Q: What does DFT-PBE give for trigonal MoSi3C4 (#156)?
A: The lowest zone-center optical phonon frequency (negative if imaginary) is 115.0 cm-1.

Q: What does PET-MAD-S 1.6 (machine-learned potential) give for trigonal WMoC (#156)?
A: The lowest zone-center optical phonon frequency (negative if imaginary) is 142.3 cm-1.

Q: What does MACE-MPA-0 (machine-learned potential) give for orthorhombic MnVO4 (#31)?
A: The lowest zone-center optical phonon frequency (negative if imaginary) is -67.87 cm-1.

Task: estimate the PET-OMat-S+D3(BJ) (machine-learned potential) result for rhombohedral Sn3S2Se4 (#146).
Answer: lowest zone-center optical phonon frequency (negative if imaginary) 63.24 cm-1